First-principles data

Crystal & Space group & System & Functional & Seebeck coefficient (1e+18 cm⁻³ doping, 600 K) [μV K⁻¹] & Seebeck coefficient (1e+19 cm⁻³ doping, 600 K) [μV K⁻¹] & Seebeck coefficient (1e+20 cm⁻³ doping, 600 K) [μV K⁻¹] & Seebeck coefficient (1e+21 cm⁻³ doping, 600 K) [μV K⁻¹] \\
\hline
ZnSeO3·H2O & P2_1/c & p-type carriers & r2SCAN with spin–orbit coupling & 792 & 594 & 396 & 200 \\
CaMg2CrN4 & Pmn21 & holes & HSE06 with spin–orbit coupling & 782 & 584 & 386 & 194 \\